First-principles data

r²SCAN+SOC run on BaSi2 (P6/mmm), calcium atom occupying a barium lattice site (CaBa), site fraction 1/12 finished: density of states within about 0.4 eV of the Fermi energy = 0.522 states/eV per atom
DFT-PBEsol run on Hf3TaFe4 (P4/mmm) finished: density of states within about 0.4 eV of the Fermi energy = 0.678 states/eV per atom, spin polarization P close to the Fermi level = 34.73 %, max. atomic spin moment m_s = 0.623 Bohr magnetons
DFT (LDA) run on SrY2Al9 (R-3m) finished: density of states within about 0.4 eV of the Fermi energy = 0.449 states/eV per atom
hybrid DFT (HSE06) run on NbMn4P2(001) (P4_2/mnm), 5.4 Å thick film finished: density of states within about 0.4 eV of the Fermi energy = 0.510 states/eV per atom
r²SCAN-L run on Nb14WFe (P4/mmm), neutral antisite iron on the niobium sublattice (FeNb) (site 2 of 5), 32 atoms per supercell finished: density of states within about 0.4 eV of the Fermi energy = 1.075 states/eV per atom
optB88-vdW run on Sn2Te3 (R-3m), bromine atom occupying a tellurium lattice site (BrTe) (3-fold site), site fraction 1/21 finished: density of states within about 0.4 eV of the Fermi energy = 0.508 states/eV per atom
rev-vdW-DF2 run on TaCoAl2 (P4/mmm) finished: density of states within about 0.4 eV of the Fermi energy = 0.458 states/eV per atom
DFT-PBEsol run on Au7AgGa2Sb2 (I4/mmm), neutral vacant gold site (VAu) (12-fold site), 24 atoms per supercell finished: density of states within about 0.4 eV of the Fermi energy = 0.420 states/eV per atom
DFT (r2SCAN) run on HfNbMnCo (F-43m), neutral oxygen interstitial (O(i)), 32 atoms per supercell finished: density of states within about 0.4 eV of the Fermi energy = 0.514 states/eV per atom, spin polarization P close to the Fermi level = 44.05 %, net μ_spin per cell = 9.065 Bohr magnetons, max. atomic spin moment m_s = 1.350 Bohr magnetons
DFT-PBEsol run on LaCoGa6 (P4/mmm) finished: density of states within about 0.4 eV of the Fermi energy = 0.410 states/eV per atom
r²SCAN+rVV10 run on Zr6CoAs2 (P31m), neutral boron interstitial (B(i)), 27 atoms per supercell finished: density of states within about 0.4 eV of the Fermi energy = 0.655 states/eV per atom
DFT-PBEsol run on Ca2SnBiO6 (R3), neutral antisite bismuth on the calcium sublattice (BiCa) (site 2 of 2), 30 atoms per supercell finished: density of states within about 0.4 eV of the Fermi energy = 0.151 states/eV per atom